DFT results

Within HSE06+D3(BJ), TiTe3 (P21/m) (at 2 GPa) is found to have an electronic density of states near the Fermi level (within about 0.2 eV) of 0.225 states/eV per atom.